Compound  Symmetry  Method  Optical dielectric constant (real part, 633 nm)  Imaginary permittivity ε″ at 633 nm
Mg8IrBi2  C2/m  r²SCAN  2.5  27